First-principles data

Crystal; Space group; Method; Exciton binding energy (lowest direct state) [eV]; Spectral position of the lowest-energy bright exciton [eV]
F2 K1 O8 Rb1 Se2; P1; HSE06+BSE; 4.467; 4.093